DFT results

| compound | symmetry | case | functional | remark | on-site IFC of H (softest axis) [eV/Å²] | intermediate principal value of the onsite force-constant tensor Φ$_{ii}$ of the hydrogen atom [eV/Å²] | H self-force constant along the stiffest principal axis [eV/Å²] |
|---|---|---|---|---|---|---|---|
| BN (boron nitride) | F$\bar{4}$3m | substitutional H on the N site (H$_\text{N}$), neutral, H relaxed off the site | DFT-PBEsol | from a small supercell, whose images affect the defect strongly; rough, as a distortion around the defect is nearly unstable | 3.8 | 3.8 | 33.4 |